Computed values

Task: estimate the r²SCAN+rVV10 result for osarsite (OsAsS).
Answer: shear modulus 131 GPa and Young's modulus 319 GPa

Task: estimate the r²SCAN result for Cs10Mo6N15 (R-3c).
Answer: shear modulus 23 GPa and Young's modulus 58 GPa

Q: What does r²SCAN give for CsCl-type RuSi (Pm-3m)?
A: The shear modulus is 122 GPa and the Young's modulus is 321 GPa.

Task: estimate the r²SCAN result for Zn2InSbO6 (R3, rhombohedral).
Answer: shear modulus 74 GPa and Young's modulus 195 GPa

Q: What does r²SCAN give for the sodium zinc antimonide NaZnSb (P4/nmm, tetragonal)?
A: The shear modulus is 15 GPa and the Young's modulus is 40 GPa.

Q: What does r²SCAN give for Mn3OF5 (Cmmm)?
A: The shear modulus is 34 GPa and the Young's modulus is 92 GPa.

Task: estimate the r²SCAN result for the niobium rhodium silicide NbRhSi (Pnma, orthorhombic).
Answer: shear modulus 125 GPa and Young's modulus 319 GPa

Task: estimate the r²SCAN+U result for the cesium cobalt bromide Cs3CoBr5 (I4/mcm, tetragonal).
Answer: shear modulus 7 GPa and Young's modulus 17 GPa

Task: estimate the r²SCAN+U result for delafossite CuScO2 (R-3m, rhombohedral).
Answer: shear modulus 47 GPa and Young's modulus 128 GPa

Task: estimate the r²SCAN result for the lutetium yttrium oxide LuYO3 (P63/mmc, hexagonal).
Answer: shear modulus 67 GPa and Young's modulus 176 GPa

Task: estimate the r²SCAN result for the Pr-Sn compound PrSn2 (Cmmm, orthorhombic).
Answer: shear modulus 31 GPa and Young's modulus 77 GPa

Q: What does r²SCAN give for TaRhSn (F-43m)?
A: The shear modulus is 76 GPa and the Young's modulus is 201 GPa.